Computed values

trigonal VTi₂CN₂ (P3m1)
functional: DFT (PBEsol)
cell parameter a: 2.960 Å
cell length c: 7.231 Å

monoclinic SbNbTe₄ (P2/m), Sn substitutional on Nb (SnNb), 1 in 4
functional: DFT (PBEsol)
cell parameter a: 6.119 Å
b-axis lattice constant: 3.951 Å
cell length c: 7.403 Å
average nearest-neighbor distance at the 6-coordinate dopant site: 2.971 Å
volumetric strain based on volume per atom: 1.725 %

monoclinic magnesium zinc telluride MgZn₄Te₅ (Cm)
functional: DFT (PBEsol)
cell parameter a: 7.503 Å
b-axis lattice constant: 4.332 Å
cell length c: 17.98 Å

Ge2SSe (Pmc21)
functional: rev-vdW-DF2
cell parameter a: 3.787 Å
b-axis lattice constant: 4.352 Å
cell length c: 10.78 Å
ρ: 4.794 g cm⁻³
mean nearest-neighbour (NN) spacing: 2.487 Å
average interlayer spacing: 5.388 Å

cubic titanium platinum silicide TiPtSi (F4̄3m), Mn substitutional on Ti (MnTi), 12.5% Mn
functional: DFT (PBE)
cell parameter a: 5.894 Å
average nearest-neighbor distance at the 4-coordinate dopant site: 2.554 Å
volumetric strain based on volume per atom: -0.172 %

hexagonal intermetallic NiFe₂Co (P6̄m2)
functional: DFT (PBE)
cell parameter a: 2.504 Å
cell length c: 8.311 Å
ρ: 8.440 g cm⁻³
mean nearest-neighbour (NN) spacing: 2.504 Å
average distance between Fe and its 12 nearest neighbours: 2.517 Å

rhombohedral antimony tritelluride, Cl substitutional on Te (ClTe) (6-fold site), 1 in 21
functional: PBE+D3(BJ)
cell parameter a: 4.294 Å
cell length c: 29.75 Å
average nearest-neighbor distance at the 6-coordinate dopant site: 3.168 Å
volumetric strain based on volume per atom: -0.371 %

alpha-sodium aluminum dioxide (R3̄m), Ga substitutional on Al (GaAl), 1 in 16
functional: DFT (PBEsol)
cell parameter a: 2.881 Å
cell length c: 15.91 Å
average nearest-neighbor distance at the 6-coordinate dopant site: 1.999 Å
volumetric strain based on volume per atom: 0.570 %